Calculated properties

Compound	System	Functional	Result
antipolar orthorhombic (Pbca) ZrO2 with Sr on 3.12% of the cation sites and W on 3.12% of the cation sites	stress-free, one quasi-random Zr30SrWO64 cell	r2SCAN+rVV10	ECN(Sr) 6.9; average bond distance of Sr to its bonded neighbors 2.396 angstrom; ECN(Zr) 6.7; average bond distance of Zr to its bonded neighbors 2.148 angstrom; ECN(W) 6.5; average bond distance of W to its bonded neighbors 1.981 angstrom
m-phase Hf0.5Zr0.5O2 (P21/c) containing strontium at 3.12% and tantalum at 6.25% of all cations	fully relaxed Zr15Hf14Ta2SrO64 supercell, one special quasi-random structure	r2SCAN+rVV10	ECN(Sr) 6.8; average bond distance of Sr to its bonded neighbors 2.371 angstrom; ECN(O) 3.4; average bond distance of O to its bonded neighbors 2.130 angstrom